DFT results

DFT (r2SCAN) run on AgBrHgS (Pmma), P_S center, sublattice concentration 1/8 finished: cell parameter a = 10.10 Å, b lattice parameter = 4.467 Å, c lattice constant = 9.761 Å, mean dopant-site bond length (CN = 4) = 2.402 Å, relative change in volume per atom = 1.283 %
v2-sregTM run on AuBe₁₂ (I4/mmm), neutral Nᵢ center, 52-atom supercell finished: DOS near EF (about ±0.4 eV) = 0.203 states/eV per atom
hybrid DFT (HSE06) run on Co₄Mo₄Ti₇V (Fd3̄m), pair in the far arrangement finished: DOS near EF (about ±0.4 eV) = 0.423 states/eV per atom
DFT (r2SCAN) run on ordered MgIn₀.₇₅Ga₀.₂₅ (110) (P4/mmm), d_slab = 6.8 Å finished: surface energy per unit area = 0.7 J m-2
DFT-LDA run on Rh₈W (100) (I4/mmm), d_slab = 8.1 Å (remark: doubtful: it includes the strain energy of another functional's geometry) finished: surface energy per unit area = 3.1 J m-2
PET-MAD-S 1.6 (machine-learned potential) run on As₃SSc₈Te₄ (R3̄m), neutral V_As center, 32-atom supercell, elemental reference states finished: formation energy E_f = 4.1 eV
HISS run on alpha-MnO₂ (110), d_slab = 20.6 Å (remark: not the ground state) finished: conduction band minimum below the vacuum level = 7.0 eV [experiment: MnO2 (β, P42/mnm): electron affinity = 5.29 eV (pyrolytic, high vacuum after heat treatment)]
WC run on Ca3N2 (P-3m1), (11-20) surface, 9.6 Å film (remark: doubtful: it includes the strain energy of another functional's geometry) finished: surface energy per unit area = 1.1 J m-2